Calculated properties

A neutral Ni-on-Rh antisite defect in tetragonal TiRh2Ni (space group P4/mmm, No. 123) (32-atom host supercell) was studied in LDA, where its average DOS within approximately ±0.4 eV of the Fermi level equals 0.924 states/eV per atom.
Within HSE06, the (110) surface of cubic TaW2Mo (space group F-43m, No. 216) (slab thickness = 6.7 Å) is found to have an average DOS within approximately ±0.2 eV of the Fermi level of 0.751 states/eV per atom.
Within r²SCAN, monoclinic Zn8BS9 (space group Cm, No. 8) (pair arrangement: intermediate) is found to have a minimum distance between the two boron atoms of 5.372 angstrom.
The (110) surface of Pd2InGa (space group P4/mmm) (8.7 Å film) was studied in HSE06 (remark: doubtful: it includes the strain energy of another functional's geometry), where its surface energy σ equals 0.9 J/m².